## C_i at the asymmetric 104° (2 $\bar{3}$ 5)/($\bar{1}$ 0 $\bar{1}$) GB in NiSi (MnP type), position 133 in the MLIP stability order of 147 sites (most stable = 1), coverage of 0.79 solute atoms per nm²
RPBE results
remark: not checked against measurements; may depend on the cell's size
segregation energy from its most stable site in bulk NiSi (negative if bound): 0.21 eV